Relaxed structures from a DFT study of Si on Al's site next to Zr on Al's site in Al2O3 (R-3c)

They can include metastable forms and reference structures, such as a clean host or a free molecule. Learned potentials proposed many of the starting structures, and made any amorphous part.

A periodic cell (Al74O114SiZr), relaxed in DD-r2SCAN (32.2% exact exchange):
190
Lattice="4.7188 10.8976 -4.2966 7.0782 -9.5354 -4.2966 -11.797 -1.3622 -4.2966" pbc="T T T"
O -0.731 -1.478 -11.815
O 1.583 0.069 -11.82
O -0.94 1.361 -11.807
Al -0.026 0.001 -10.971
Al 0.003 -2.699 -10.51
Al -2.368 1.362 -10.506
Al 2.35 1.353 -10.492
O -1.63 -5.333 -9.688
O -3.806 -4.091 -9.672
O 0.939 -4 -9.657
O -1.636 -2.833 -9.68
O 3.098 -2.807 -9.667
O -3.992 -1.258 -9.679
O 5.439 -1.259 -9.656
O 0.714 -1.241 -9.662
O -1.458 -0.002 -9.667
O 3.266 -0.005 -9.653
O -4.003 1.247 -9.67
O 0.711 1.241 -9.652
O 5.437 1.25 -9.678
O -1.646 2.828 -9.66
O 3.082 2.839 -9.678
O -3.804 4.093 -9.678
O 0.908 4.091 -9.656
O -1.639 5.321 -9.663
Al -4.711 2.74 -8.866
Al 4.718 2.724 -8.86
Al -4.744 -5.436 -8.824
Al 0.013 -5.302 -8.784
Al -2.354 -1.37 -8.836
Al 2.355 -1.354 -8.829
Al 7.079 -1.364 -8.837
Al -0.003 2.723 -8.837
Al -2.359 6.783 -8.824
Al -2.375 -4.091 -8.36
Al -4.705 -0.039 -8.391
Al -0.001 0.005 -8.355
Al 4.716 -0.004 -8.366
Al 9.433 -0.004 -8.355
Al -2.357 4.081 -8.356
Al 2.356 4.09 -8.366
Al -4.708 8.162 -8.36
Al -4.757 -8.162 -8.344
Al 2.388 -4.06 -8.344
O -5.631 -1.389 -7.552
O -5.5 1.46 -7.59
O -5.42 3.991 -7.552
O -1.007 -9.626 -7.512
O -5.465 -6.694 -7.511
O -0.756 -6.575 -7.512
O -3.289 -5.454 -7.528
O -5.446 -4.198 -7.524
O 4.012 -4.181 -7.511
O -0.733 -4.13 -7.524
O -3.079 -2.619 -7.531
O 1.648 -2.592 -7.511
O 6.364 -2.617 -7.516
O -0.915 -1.353 -7.519
O 3.809 -1.353 -7.508
O 8.528 -1.37 -7.519
O -3.095 -0.119 -7.525
O 1.634 -0.104 -7.517
O 6.356 -0.114 -7.526
O -0.733 1.472 -7.52
O 3.995 1.474 -7.531
O 8.71 1.467 -7.517
O -3.292 2.711 -7.526
O 1.441 2.724 -7.526
O 6.163 2.723 -7.531
O -0.73 3.97 -7.516
O 3.997 3.976 -7.531
O 8.704 3.976 -7.508
O -7.788 5.553 -7.525
O -3.08 5.556 -7.524
O 1.641 5.55 -7.508
O -5.631 6.817 -7.531
O -0.909 6.788 -7.511
O -3.071 8.052 -7.528
O -3.168 -8.306 -7.442
O 1.469 -5.364 -7.442
Si -7.079 1.362 -6.971
Al -7.089 -6.811 -6.681
Al -2.367 -6.814 -6.694
Al 2.359 -6.804 -6.694
Al -4.699 -2.742 -6.678
Al 0.013 -2.703 -6.674
Al 4.724 -2.716 -6.681
Al 9.453 -2.721 -6.685
Al -2.365 1.346 -6.685
Al 2.358 1.366 -6.704
Al 7.075 1.36 -6.704
Al 0.004 5.44 -6.681
Al 4.722 5.447 -6.704
Al -4.714 5.475 -6.678
Al -2.354 9.531 -6.694
Al 2.371 -9.539 -6.196
Al -4.723 -5.459 -6.203
Al -0.004 -5.437 -6.196
Al 4.711 -5.44 -6.203
Al -7.046 -1.453 -6.191
Al -2.34 -1.379 -6.214
Al 2.363 -1.356 -6.209
Al 7.086 -1.369 -6.219
Al -9.533 2.741 -6.191
Al -0.011 2.72 -6.219
Al 4.718 2.724 -6.246
Al -4.658 2.798 -6.191
Al -2.349 6.812 -6.203
Al 2.363 6.804 -6.209
Al 7.079 6.822 -6.219
O 3.089 -8.066 -5.356
O 0.917 -6.813 -5.381
O 5.6 -6.811 -5.37
O -1.639 -5.551 -5.356
O 3.088 -5.557 -5.36
O 7.715 -5.537 -5.383
O -8.712 -3.975 -5.375
O -3.981 -4.005 -5.37
O 0.719 -3.962 -5.356
O 5.427 -3.967 -5.366
O -6.141 -2.81 -5.383
O -1.432 -2.723 -5.366
O 3.271 -2.713 -5.363
O -8.724 -1.469 -5.391
O -3.934 -1.538 -5.36
O 0.727 -1.462 -5.37
O 5.446 -1.477 -5.382
O -1.636 0.108 -5.383
O 3.081 0.118 -5.373
O -3.804 1.353 -5.391
O 0.906 1.361 -5.383
O 5.63 1.356 -5.393
O -1.64 2.616 -5.375
O 3.077 2.619 -5.393
O 0.716 4.195 -5.382
O 5.447 4.198 -5.393
O -3.934 4.26 -5.383
O 3.28 5.445 -5.373
O -1.431 5.456 -5.366
O 0.733 6.696 -5.363
O 5.444 6.708 -5.383
O 3.089 8.274 -5.37
O 0.928 9.531 -5.356
O -6.163 -0.257 -5.268
O -8.939 1.379 -5.268
O -6.134 2.965 -5.268
Al 4.728 -0.016 -4.57
Al 2.341 4.086 -4.57
Al 4.713 -8.181 -4.532
Al -2.351 -4.088 -4.532
Al 2.359 -4.085 -4.541
Al -9.572 -0.062 -4.488
Al -4.599 -0.085 -4.488
Al -0.01 -0.002 -4.539
Zr -7.079 1.362 -4.465
Al -2.337 4.101 -4.527
Al 4.722 8.182 -4.539
Al 2.363 -6.811 -4.07
Al 0.005 -2.727 -4.058
Al 4.713 -2.724 -4.059
Al -2.356 1.377 -4.064
Al 2.318 1.369 -4.094
Al 0.002 5.453 -4.059
Al 4.745 5.481 -4.094
Al -4.711 -2.763 -4.047
O 4.014 1.308 -3.293
O 1.612 2.846 -3.255
O 3.844 4.042 -3.293
O 1.638 -5.336 -3.23
O -0.907 -4.088 -3.22
O 3.802 -4.078 -3.219
O -3.069 -2.856 -3.214
O 1.64 -2.827 -3.223
O -0.715 -1.257 -3.222
O 3.993 -1.23 -3.229
O -3.211 -0.026 -3.227
O 1.444 0.014 -3.228
O -5.317 1.217 -3.215
O -0.73 1.251 -3.235
O -3.079 2.85 -3.231
O -0.913 4.09 -3.227
O 1.657 5.329 -3.229
O -5.38 -1.315 -3.146
Al -2.348 -1.384 -2.377
Al 2.347 -1.35 -2.388
Al -0.026 2.715 -2.382
Al -0.025 -0.01 -1.917
O 0.911 -1.363 -1.087
O -1.643 -0.123 -1.069
O 0.635 1.451 -1.063

A periodic cell (Al74O114SiZr, charge -2), relaxed in DD-r2SCAN (32.2% exact exchange):
190
Lattice="4.7188 10.8976 -4.2966 7.0782 -9.5354 -4.2966 -11.797 -1.3622 -4.2966" pbc="T T T"
O -0.732 -1.474 -11.81
O 1.605 0.062 -11.767
O -0.927 1.362 -11.802
Al 0.009 -0.003 -10.962
Al 2.359 1.362 -10.656
Al 0.01 -2.721 -10.498
Al -2.345 1.362 -10.5
O -1.629 -5.309 -9.66
O -3.793 -4.087 -9.659
O 0.907 -4.095 -9.668
O -1.631 -2.827 -9.665
O 3.065 -2.838 -9.681
O -3.975 -1.26 -9.675
O 5.45 -1.25 -9.674
O -1.449 -0.009 -9.674
O 3.28 0.01 -9.661
O 0.728 1.241 -9.661
O -3.971 1.254 -9.659
O 3.07 2.835 -9.661
O -1.632 2.851 -9.681
O -3.791 4.083 -9.666
O -1.641 5.348 -9.668
O 0.708 -1.275 -9.647
O 5.468 1.251 -9.647
O 0.901 4.111 -9.647
Al -4.714 -5.456 -8.817
Al 0.007 -5.461 -8.824
Al -2.348 -1.357 -8.829
Al 7.067 -1.355 -8.829
Al 2.359 -1.343 -8.845
Al -4.692 2.729 -8.823
Al 0.016 2.715 -8.845
Al 4.702 2.714 -8.845
Al -2.374 6.811 -8.824
Al -2.354 -4.093 -8.353
Al 2.351 -4.097 -8.366
Al -4.713 -0.003 -8.363
Al 9.44 0.008 -8.353
Al -2.365 4.098 -8.366
Al -4.676 -8.189 -8.31
Al 0.018 0.011 -8.338
Al 4.7 0.01 -8.338
Al 2.359 4.065 -8.338
Al -4.727 8.218 -8.31
O 3.827 -1.443 -7.594
O -0.805 1.494 -7.594
O 4.055 4.036 -7.594
O -0.857 -9.539 -7.47
O -3.109 -8.232 -7.47
O -5.441 -6.702 -7.513
O -0.717 -6.69 -7.505
O 1.446 -5.455 -7.52
O -3.271 -5.441 -7.513
O -5.437 -4.217 -7.513
O -0.724 -4.199 -7.52
O 3.985 -4.204 -7.52
O 1.62 -2.679 -7.515
O -3.07 -2.627 -7.516
O 6.371 -2.62 -7.522
O -5.558 -1.418 -7.528
O -0.93 -1.359 -7.513
O 8.528 -1.345 -7.516
O 1.614 -0.221 -7.497
O -3.096 -0.121 -7.521
O 6.36 -0.126 -7.513
O -5.407 1.492 -7.523
O 4.103 1.509 -7.497
O 8.717 1.473 -7.52
O -3.274 2.737 -7.52
O 6.228 2.743 -7.515
O 1.36 2.799 -7.497
O -5.431 3.992 -7.518
O -0.772 4.022 -7.515
O 8.719 3.98 -7.52
O -7.786 5.573 -7.513
O -3.088 5.561 -7.52
O 1.647 5.571 -7.513
O -5.632 6.813 -7.513
O -0.916 6.813 -7.52
O -3.076 8.051 -7.505
Al -7.067 -6.817 -6.684
Al -2.367 -6.817 -6.665
Al 2.348 -6.818 -6.684
Al -4.689 -2.763 -6.678
Al -0.022 -2.733 -6.685
Al 4.741 -2.737 -6.691
Al 9.455 -2.68 -6.678
Al -2.382 1.348 -6.691
Al 7.096 1.348 -6.685
Al -7.017 1.41 -6.669
Al -4.72 5.462 -6.684
Al 0.003 5.472 -6.685
Al 4.718 5.475 -6.691
Al -2.362 9.545 -6.665
Al 2.36 -1.501 -6.26
Al -0.121 2.792 -6.26
Al 4.838 2.795 -6.26
Al 2.351 -9.528 -6.201
Al -4.721 -5.459 -6.201
Al -0.008 -5.462 -6.203
Al 4.692 -5.442 -6.204
Al -6.999 -1.389 -6.218
Al -2.378 -1.374 -6.208
Al 7.097 -1.373 -6.208
Al -4.7 2.743 -6.204
Al -9.455 2.806 -6.218
Al -2.368 6.823 -6.203
Al 2.358 6.832 -6.208
Al 7.084 6.785 -6.204
Zr 2.359 1.362 -6.105
O 3.303 -0.251 -5.459
O 0.489 1.351 -5.459
O 3.284 2.987 -5.459
O 3.092 -8.064 -5.372
O 0.925 -6.824 -5.384
O 5.601 -6.785 -5.367
O -1.644 -5.552 -5.377
O 3.071 -5.57 -5.37
O 7.798 -5.552 -5.351
O -8.722 -4.016 -5.367
O -3.992 -3.985 -5.369
O 0.711 -3.999 -5.363
O 5.454 -3.995 -5.372
O 3.287 -2.811 -5.384
O -6.144 -2.746 -5.363
O -1.463 -2.739 -5.378
O -4.003 -1.483 -5.363
O 0.699 -1.514 -5.382
O 5.499 -1.527 -5.36
O -6.349 0.108 -5.351
O -1.713 0.088 -5.36
O -3.828 1.36 -5.372
O 5.679 1.363 -5.382
O -6.318 2.628 -5.367
O -1.719 2.645 -5.384
O -4.001 4.211 -5.37
O 0.698 4.237 -5.382
O 5.509 4.253 -5.384
O -1.46 5.47 -5.363
O 3.291 5.526 -5.36
O 0.718 6.723 -5.378
O 5.451 6.721 -5.372
O 3.076 8.295 -5.363
O 0.903 9.536 -5.369
O -8.633 -1.585 -5.345
Al -9.438 0 -5.336
O -8.468 1.489 -5.345
Al 4.725 -8.161 -4.527
Al -2.361 -4.1 -4.532
Al 2.349 -4.113 -4.527
Al -4.728 -0.001 -4.52
Al -0.069 -0.035 -4.533
Al 4.783 -0.042 -4.533
Al -2.377 4.108 -4.527
Al 2.363 4.163 -4.533
Al 4.722 8.181 -4.52
Al 2.371 -6.813 -4.069
Al -4.727 -2.726 -4.057
Al -0.006 -2.728 -4.066
Al 4.723 -2.749 -4.066
Al -2.384 1.37 -4.066
Al -0.001 5.455 -4.066
Al 4.737 5.465 -4.066
Al -7.114 1.333 -4.013
Si 2.359 1.362 -3.407
O 1.647 -5.344 -3.224
O -0.917 -4.07 -3.225
O 3.812 -4.104 -3.222
O 1.635 -2.875 -3.226
O -3.1 -2.84 -3.219
O -5.437 -1.259 -3.216
O -0.809 -1.289 -3.231
O 4.025 -1.286 -3.198
O 1.306 -0.219 -3.242
O -3.294 0.006 -3.216
O -0.767 1.243 -3.198
O 4.254 1.241 -3.242
O -5.444 1.252 -3.216
O -3.102 2.837 -3.222
O 1.517 3.064 -3.242
O -0.949 4.107 -3.226
O 3.819 4.129 -3.198
O 1.647 5.431 -3.231
Al -2.408 -1.369 -2.382
Al 2.369 -1.44 -2.372
Al -0.073 2.754 -2.372
Al -0.063 -0.055 -1.921
O 0.908 -1.368 -1.055
O -1.667 -0.118 -1.067
O 0.584 1.458 -1.048

A periodic cell (Al74O114SiZr, charge +2), relaxed in r2SCAN:
190
Lattice="4.7594 10.9914 -4.332 7.1392 -9.6175 -4.332 -11.8986 -1.3739 -4.332" pbc="T T T"
O -0.737 -1.52 -11.9
O 1.646 0.133 -11.923
O -1.005 1.192 -11.881
Al 0.017 -0.091 -11.022
Al 0.004 -2.782 -10.583
Al -2.417 1.332 -10.56
Al 2.426 1.364 -10.563
O -1.677 -5.488 -9.796
O -3.817 -4.098 -9.757
O 5.488 -1.269 -9.75
O 0.727 1.278 -9.789
O 5.485 1.259 -9.751
O -1.634 2.851 -9.794
O 0.909 4.114 -9.791
O 0.914 -4.141 -9.744
O -1.645 -2.9 -9.735
O 3.103 -2.866 -9.743
O -4.031 -1.263 -9.746
O 0.731 -1.28 -9.74
O -1.459 -0.024 -9.723
O 3.306 -0.009 -9.749
O -4.045 1.264 -9.742
O 3.124 2.866 -9.726
O -3.85 4.126 -9.743
O -1.664 5.392 -9.729
Al 0.01 -5.511 -8.899
Al -4.758 -5.393 -8.925
Al -2.387 -1.388 -8.893
Al 2.385 -1.384 -8.897
Al 7.135 -1.379 -8.913
Al -4.768 2.75 -8.896
Al 0 2.747 -8.895
Al 4.773 2.746 -8.896
Al -2.388 6.881 -8.897
Al -2.386 -4.107 -8.399
Al 2.383 -4.123 -8.419
Al -4.758 0.002 -8.422
Al -0.011 -0.009 -8.399
Al 4.758 -0.002 -8.424
Al 9.513 -0.015 -8.423
Al -2.381 4.132 -8.404
Al 2.39 4.116 -8.402
Al -4.766 8.232 -8.422
Zr -4.763 -8.265 -8.237
O -0.887 -9.632 -7.612
O -2.913 -8.336 -7.563
O -0.704 -6.754 -7.579
O -5.581 -6.597 -7.572
O -3.309 -5.503 -7.594
O 1.466 -5.495 -7.577
O -0.736 -4.25 -7.596
O -5.479 -4.182 -7.59
O 4.036 -4.233 -7.582
O -3.109 -2.634 -7.576
O 1.649 -2.64 -7.58
O 6.417 -2.644 -7.579
O -5.685 -1.358 -7.578
O -0.924 -1.386 -7.576
O 3.834 -1.373 -7.583
O 8.594 -1.381 -7.585
O -3.11 -0.113 -7.58
O 1.646 -0.107 -7.587
O 6.403 -0.119 -7.584
O -5.49 1.489 -7.58
O -0.727 1.486 -7.586
O 4.033 1.486 -7.579
O 8.745 1.465 -7.589
O -3.298 2.748 -7.59
O 1.457 2.747 -7.584
O 6.217 2.756 -7.576
O -5.497 4.006 -7.575
O -0.726 4.007 -7.588
O 4.032 4.013 -7.567
O 8.814 4.003 -7.594
O -7.875 5.589 -7.572
O -3.113 5.608 -7.573
O 1.648 5.599 -7.584
O -5.687 6.864 -7.575
O -0.923 6.872 -7.577
O -3.116 8.131 -7.581
Al 2.386 -6.87 -6.74
Al -7.215 -6.842 -6.699
Al -2.317 -6.815 -6.693
Al 0.001 -2.752 -6.739
Al -4.758 -2.717 -6.734
Al 4.76 -2.74 -6.744
Al 9.517 -2.726 -6.743
Al -7.119 1.363 -6.74
Al -2.383 1.371 -6.743
Al 2.383 1.369 -6.746
Al 7.113 1.366 -6.742
Al -4.759 5.49 -6.736
Al -0.003 5.498 -6.745
Al 4.759 5.499 -6.739
Al -2.364 9.601 -6.745
Al 2.372 -9.631 -6.265
Al 4.743 -5.48 -6.276
Al -7.13 -1.382 -6.268
Al 2.38 -1.377 -6.253
Al 7.133 -1.358 -6.268
Al -4.756 2.747 -6.253
Al -0.005 2.744 -6.256
Al 4.76 2.75 -6.254
Si -9.507 2.758 -6.321
Al -2.385 6.863 -6.251
Al 2.38 6.875 -6.256
Al 7.116 6.888 -6.252
Al 0.029 -5.488 -6.247
Al -4.775 -5.444 -6.228
Al -2.374 -1.371 -6.248
O 5.661 -6.892 -5.454
O 7.964 -5.541 -5.488
O -8.666 1.447 -5.475
O 3.083 -8.137 -5.426
O 0.926 -6.866 -5.409
O -1.64 -5.6 -5.411
O 3.113 -5.606 -5.409
O -8.797 -4.006 -5.411
O -4.023 -4 -5.409
O 0.732 -4.006 -5.416
O 5.501 -4.009 -5.421
O -1.456 -2.751 -5.415
O -6.215 -2.744 -5.413
O 3.306 -2.748 -5.414
O -8.775 -1.494 -5.429
O -4.031 -1.48 -5.416
O 0.73 -1.484 -5.418
O 5.49 -1.484 -5.42
O -6.437 0.126 -5.414
O -1.647 0.114 -5.418
O 3.109 0.114 -5.419
O -3.84 1.372 -5.419
O 0.928 1.389 -5.4
O 5.678 1.374 -5.417
O -6.414 2.626 -5.412
O -1.652 2.635 -5.419
O 3.109 2.638 -5.409
O -4.034 4.23 -5.416
O 0.726 4.228 -5.41
O 5.471 4.233 -5.39
O -1.456 5.489 -5.416
O 3.297 5.498 -5.407
O 0.738 6.742 -5.399
O 5.478 6.759 -5.408
O 3.108 8.354 -5.412
O 0.92 9.611 -5.42
Al 4.677 -8.298 -4.6
Al -2.375 -4.115 -4.564
Al 2.38 -4.114 -4.571
Al -9.444 -0.035 -4.604
Al -4.757 -0.001 -4.578
Al 0.004 -0.003 -4.584
Al 4.762 0 -4.582
Al -2.386 4.116 -4.585
Al 2.378 4.123 -4.632
Al 4.754 8.244 -4.572
Al 2.373 -6.858 -4.088
Al -4.759 -2.749 -4.086
Al -0.003 -2.746 -4.09
Al 4.751 -2.735 -4.088
Al -7.099 1.386 -4.066
Al -2.384 1.37 -4.097
Al 2.393 1.362 -4.098
Al -0.014 5.493 -4.097
Al 4.76 5.506 -4.09
O -5.484 -1.263 -3.255
O 4.03 -1.254 -3.254
O -3.299 -0.001 -3.251
O 1.461 0.001 -3.255
O -0.724 1.259 -3.256
O -3.108 2.861 -3.254
O 1.651 -5.382 -3.24
O -0.924 -4.123 -3.246
O 3.82 -4.104 -3.243
O -3.11 -2.865 -3.245
O 1.642 -2.854 -3.247
O -0.731 -1.262 -3.25
O -5.475 1.262 -3.249
O 4.027 1.273 -3.247
O 1.677 2.902 -3.211
O -0.915 4.118 -3.248
O 3.791 4.124 -3.205
O 1.675 5.346 -3.211
Al -0.015 2.735 -2.45
Al -2.385 -1.378 -2.413
Al 2.382 -1.375 -2.415
Al -0.001 -0.025 -1.944
O 0.921 -1.371 -1.077
O -1.653 -0.115 -1.086
O 0.781 1.471 -1.126

A periodic cell (Al74O114SiZr), relaxed in r2SCAN:
190
Lattice="4.7594 10.9914 -4.332 7.1392 -9.6175 -4.332 -11.8986 -1.3739 -4.332" pbc="T T T"
O -0.737 -1.491 -11.913
O 1.597 0.069 -11.918
O -0.947 1.372 -11.904
Al -0.025 0 -11.063
Al 0.003 -2.723 -10.595
Al -2.388 1.374 -10.591
Al 2.371 1.366 -10.576
O -1.643 -5.379 -9.768
O -3.839 -4.126 -9.751
O -1.651 -2.857 -9.76
O -4.026 -1.269 -9.759
O -4.037 1.258 -9.75
O 5.484 1.26 -9.757
O 3.108 2.864 -9.757
O -3.837 4.128 -9.758
O 0.946 -4.037 -9.736
O 3.124 -2.832 -9.746
O 0.72 -1.252 -9.742
O 5.486 -1.27 -9.736
O -1.47 -0.002 -9.747
O 3.294 -0.006 -9.732
O 0.717 1.252 -9.732
O -1.66 2.852 -9.739
O 0.916 4.127 -9.736
O -1.653 5.367 -9.742
Al -4.784 -5.484 -8.899
Al 0.012 -5.351 -8.857
Al -2.374 -1.382 -8.911
Al 2.375 -1.366 -8.904
Al 7.14 -1.375 -8.912
Al -0.003 2.747 -8.912
Al 4.759 2.748 -8.936
Al -4.751 2.763 -8.942
Al -2.379 6.842 -8.899
Al -4.745 -0.04 -8.458
Al -4.797 -8.232 -8.41
Al -2.396 -4.126 -8.427
Al 2.407 -4.096 -8.41
Al -0.002 0.005 -8.422
Al 4.757 -0.004 -8.433
Al 9.514 -0.004 -8.422
Al -2.378 4.117 -8.423
Al 2.377 4.126 -8.433
Al -4.749 8.232 -8.427
O -5.544 1.473 -7.654
O -1.016 -9.707 -7.572
O -5.511 -6.752 -7.573
O -0.761 -6.633 -7.572
O -3.317 -5.501 -7.59
O -5.493 -4.234 -7.586
O -0.739 -4.166 -7.586
O 4.047 -4.217 -7.573
O -3.106 -2.641 -7.593
O 1.661 -2.614 -7.572
O 6.418 -2.639 -7.578
O -5.68 -1.4 -7.612
O -0.923 -1.365 -7.581
O 3.842 -1.366 -7.57
O 8.602 -1.382 -7.581
O -3.121 -0.12 -7.587
O 1.647 -0.105 -7.579
O 6.411 -0.115 -7.589
O -0.739 1.485 -7.581
O 4.029 1.487 -7.593
O 8.785 1.479 -7.579
O -3.32 2.734 -7.587
O 1.454 2.748 -7.589
O 6.216 2.746 -7.593
O -5.468 4.025 -7.612
O -0.736 4.004 -7.578
O 4.032 4.01 -7.593
O 8.78 4.01 -7.57
O -7.856 5.601 -7.587
O -3.107 5.604 -7.586
O 1.655 5.598 -7.57
O -0.917 6.847 -7.573
O -5.68 6.875 -7.593
O -3.098 8.121 -7.59
O -3.195 -8.377 -7.503
O 1.481 -5.41 -7.503
Si -7.14 1.374 -7.026
Al -2.386 -6.873 -6.751
Al 2.379 -6.863 -6.751
Al 2.379 1.377 -6.762
Al 7.136 1.372 -6.762
Al 4.762 5.494 -6.762
Al -2.375 9.614 -6.751
Al -7.15 -6.869 -6.738
Al -4.74 -2.766 -6.735
Al 0.012 -2.727 -6.731
Al 4.764 -2.74 -6.738
Al 9.535 -2.744 -6.742
Al -2.385 1.357 -6.742
Al -4.755 5.522 -6.735
Al 0.004 5.487 -6.738
Al -4.764 -5.506 -6.251
Al 4.752 -5.488 -6.251
Al -2.361 -1.39 -6.263
Al 2.383 -1.368 -6.259
Al 7.147 -1.381 -6.268
Al -0.011 2.744 -6.268
Al 4.759 2.748 -6.295
Al -2.37 6.871 -6.251
Al 2.383 6.863 -6.259
Al 7.14 6.881 -6.268
Al 2.39 -9.621 -6.244
Al -0.003 -5.485 -6.244
Al -7.107 -1.463 -6.241
Al -9.613 2.764 -6.241
Al -4.699 2.82 -6.241
O 3.116 -8.136 -5.4
O 0.925 -6.872 -5.425
O 5.649 -6.87 -5.414
O -1.653 -5.599 -5.4
O 3.115 -5.606 -5.404
O 7.783 -5.585 -5.427
O -8.787 -4.009 -5.419
O -4.016 -4.038 -5.414
O 0.724 -3.996 -5.4
O 5.474 -4.001 -5.41
O -6.195 -2.832 -5.427
O -1.445 -2.747 -5.41
O 3.299 -2.737 -5.407
O -8.799 -1.481 -5.436
O -3.97 -1.549 -5.404
O 0.732 -1.475 -5.415
O 5.493 -1.49 -5.426
O -1.65 0.109 -5.428
O 3.107 0.118 -5.418
O -3.838 1.364 -5.436
O 0.913 1.373 -5.427
O 5.679 1.367 -5.439
O -1.655 2.639 -5.419
O 3.103 2.641 -5.439
O 0.722 4.231 -5.426
O 5.495 4.235 -5.439
O -3.97 4.295 -5.427
O -1.443 5.503 -5.41
O 3.308 5.493 -5.418
O 0.739 6.754 -5.407
O 5.491 6.765 -5.427
O 3.115 8.346 -5.415
O 0.936 9.613 -5.4
O -6.22 -0.258 -5.307
O -9.013 1.393 -5.307
O -6.187 2.986 -5.306
Al 4.754 -8.251 -4.572
Al -2.371 -4.123 -4.572
Al 2.379 -4.12 -4.58
Al -0.01 -0.002 -4.579
Al 4.768 -0.016 -4.61
Al -2.358 4.136 -4.567
Al 2.361 4.121 -4.61
Al 4.762 8.253 -4.579
Al -9.651 -0.062 -4.525
Al -4.64 -0.083 -4.525
Zr -7.14 1.374 -4.501
Al 2.384 -6.87 -4.101
Al -4.752 -2.786 -4.078
Al 0.005 -2.75 -4.09
Al 4.753 -2.748 -4.091
Al -2.376 1.389 -4.095
Al 2.337 1.381 -4.126
Al 0.002 5.5 -4.091
Al 4.786 5.528 -4.126
O 1.652 -5.381 -3.257
O 4.027 -1.24 -3.255
O -3.239 -0.026 -3.254
O 1.456 0.014 -3.255
O -0.735 1.262 -3.261
O 4.047 1.317 -3.322
O -3.106 2.874 -3.258
O 1.627 2.87 -3.28
O -0.921 4.125 -3.254
O 3.876 4.08 -3.322
O 1.671 5.375 -3.255
O -0.915 -4.123 -3.247
O 3.835 -4.113 -3.246
O -3.095 -2.88 -3.241
O 1.654 -2.851 -3.249
O -5.427 -1.326 -3.171
O -0.721 -1.267 -3.249
O -5.365 1.226 -3.24
Al -2.368 -1.396 -2.399
Al 2.368 -1.361 -2.41
Al -0.026 2.739 -2.403
Al -0.024 -0.009 -1.931
O 0.919 -1.375 -1.096
O -1.657 -0.124 -1.078
O 0.643 1.464 -1.072
